First-principles data

Sc vacancy on Al-terminated L12 Al3Sc(210), most stable termination, unreconstructed
functional: PBEsol
remark: not checked against measurements; its lowest form is Al vacancy plus Sc vacancy plus Al adatom; a lower form of the defect may exist; this ideal face wouldn't be stable in equilibrium
effective formation energy at 300 °C relative to the stoichiometric bulk crystal: 0.64 eV

silicon vacancy on the Si/Ti-terminated (001) face of TiSi in the FeB structure, most stable termination, unreconstructed
functional: PBEsol
remark: not checked against measurements; this ideal face wouldn't be stable in equilibrium
effective formation energy at 300 °C relative to the stoichiometric bulk crystal: 1.46 eV